CoAg2Cu in #123 was studied in BEEF-vdW, where its E_f equals 0.30 eV per atom.
Within SevenNet-l3i5+D3(BJ) (machine-learned potential), KAlTe2 in #15 is found to have an E_f of -0.78 eV per atom.
Ba3Nb2HfO9 in P-3m1 was studied in MS-B86bl (remark: doubtful: it includes the strain energy of another functional's geometry), where its E_f equals -2.91 eV per atom.
Within GGA-PBEsol, RuAl2 in #139 is found to have an E_f of -0.66 eV per atom.
Within r²SCAN, Sn2Cd3S2Se3 in #160 is found to have an E_f of -0.56 eV per atom.
MnFeCoNi5 in #123 was studied in PET-OMat-S (machine-learned potential), where its E_f equals -0.09 eV per atom.
Within r²SCAN, Sr3NiO in #221 is found to have an E_f of -0.97 eV per atom.
Ti5Cu3 in #123 was studied in HSE06, where its E_f equals -0.06 eV per atom.